Computed values

With mBJ, we obtain for zinc-blende SZn in #216 a calculated widest gap in the density of states around E$_{F}$ of 3.755 eV and a calculated ε(lowest unoccupied) − ε(highest occupied) of 3.755 eV. Experimentally, SZn (F-43m) has a band gap of 3.8 eV (zincblende, direct).
With r²SCAN, we obtain for the Al$_{3}$Cu$_{2}$NiZr$_{3}$ (10-10) surface in #189 (5.6 Å thick layer) a density of electronic states g(E) within roughly 0.2 eV on either side of the Fermi level of 0.941 states/eV per atom.
Calculations on Al$_{4}$PtRu$_{3}$ in #166 with GGA-PBEsol yield a lowest optical phonon frequency at Γ (imaginary shown as negative) of 129.8 cm⁻¹.
With r2SCAN+D3(BJ), we obtain for HfS$_{6}$Zr$_{2}$ in #162 a volume per atom of 22.5 A^3/atom.
Calculations on a neutral vacant arsenic site (Va$_{As}$) (next to 2 Nb, 3 P and 1 Ta) in As$_{5}$Nb$_{2}$P$_{3}$Ta$_{2}$ in #8 (36-atom cell, chemical potentials of the pure elements) with HSE yield a formation energy E$_{f}$ of 3.40 eV.
With r²SCAN, we obtain for AlFe$_{3}$Nb$_{2}$ in #194 a formation energy from the elements of -0.19 eV/atom.
Calculations on AgAl$_{4}$CuPt$_{2}$ in #25 with GGA-PBEsol yield a density of electronic states g(E) within roughly 0.4 eV on either side of the Fermi level of 0.291 states/eV per atom.
Calculations on the CFeGe$_{2}$MnSc$_{2}$ (010) surface in #8 (5.5 Å thick layer) with LDA yield a work function Φ of 4.02 eV.
With GGA-PBEsol, we obtain for the BaInPt$_{2}$ (11-20) surface in #166 (6.9 Å thick layer) a γ$_{surf}$ of 0.95 J/m2.
Calculations on As substituting for Al (site 2 of 2) in D022 TaAl3 in I4/mmm (1 in 27) with PET-MAD-S 1.6 (machine-learned potential) yield a ΔE$_{sub}$ of 0.89 eV.
Calculations on Ca$_{2}$I$_{6}$Pb in #162 with rVV10 (remark: without LO-TO splitting) yield a highest Γ-point phonon frequency of 185 cm⁻¹.
Calculations on a neutral titanium antisite on the rhodium site (Ti$_{Rh}$) in GeRh$_{4}$TiZn$_{2}$ in #123 (32 atoms/cell) with r2SCAN+D3(BJ) yield a density of electronic states g(E) within roughly 0.4 eV on either side of the Fermi level of 0.422 states/eV per atom.
With r²SCAN, we obtain for the Mn$_{2}$Ni$_{4}$Zn$_{3}$ (001) surface in #12 (7.4 Å thick layer) a density of electronic states g(E) within roughly 0.2 eV on either side of the Fermi level of 0.570 states/eV per atom, a spin polarization around the Fermi energy of -20.98 % and a maximum spin magnetic moment on a single atom of 3.677 μ_B.
With HSE, we obtain for Ga substituting for Sn in A15 Mo3Sn in Pm-3n (1 in 8) a ΔE$_{sub}$ of -0.95 eV.
With LDA, we obtain for Cu$_{2}$GaTi$_{3}$ in #123 (remark: doubtful: it includes the strain energy of another functional's geometry) a formation energy from the elements of -0.24 eV/atom.
Calculations on the AuIn$_{2}$Ni (11-20) surface in #164 (8.3 Å thick layer) with HISS (remark: doubtful: it includes the strain energy of another functional's geometry) yield a γ$_{surf}$ of 0.94 J/m2.